With DFT (LDA), we obtain for IrNiGe2 (Pmc21) a formation energy of -0.4 eV per atom.
With DFT-PBE, we obtain for Li2FCl (P4/mmm) (remark: doubtful: it includes the strain energy of another functional's geometry) a formation energy of -2.2 eV per atom.